Computed values

At the DFT (PBEsol) level, trigonal Rb3ClI2 [No. 164] shows a Debye temperature (elastic) of 125.3 K.
According to vdW-DF2, rhombohedral CuNO3 [No. 167] has a Debye temperature (elastic) of 326.4 K.
At the DFT (PBEsol) level, tetragonal Sc2AsSe [No. 123] shows a Debye temperature (elastic) of 412.6 K.
At the r2SCAN meta-GGA level, tetragonal Ti2WCu [No. 123] shows a Debye temperature (elastic) of 330.3 K.
According to DFT (PBEsol), monoclinic Rb2KTlI4 [No. 10] has a Debye temperature (elastic) of 109.2 K.
According to DFT (PBEsol), Gd3ZrO [P-4m2] has a Debye temperature (elastic) of 259.5 K.
At the PET-OMAD-S (machine-learned potential) level, wurtzite MgTe shows a Debye temperature (elastic) of 181.0 K.
At the DFT (PBEsol) level, MgCd2SeSTe [Cm] shows a Debye temperature (elastic) of 195.2 K.
According to DFT-LDA, rhombohedral SnHfO3 [No. 160] has a Debye temperature (elastic) of 372.6 K.
According to EAM (force field), orthorhombic TaMo3Au2 [No. 38] (remark: doubtful: it relaxed to a cell whose proportions differ from the given one's by over 8%) has a Debye temperature (elastic) of 257.7 K.
According to DFT (PBEsol), orthorhombic RbLi2F3 [No. 71] has a Debye temperature (elastic) of 321.1 K.
According to r2SCAN meta-GGA, CdPb3Ga4O10 [P1] has a Debye temperature (elastic) of 269.2 K.
According to DFT (PBEsol), monoclinic SrZrP2O8 [No. 12] has a Debye temperature (elastic) of 452.2 K.
At the r2SCAN meta-GGA level, rhombohedral Ga4Al3N7 [No. 160] shows a Debye temperature (elastic) of 876.9 K.
At the PET-MAD-S 1.6 (machine-learned potential) level, orthorhombic Na3VS2Se2 [No. 35] shows a Debye temperature (elastic) of 152.1 K.
At the DFT (PBEsol) level, La2TeSeH2 [P-6m2] shows a Debye temperature (elastic) of 329.8 K.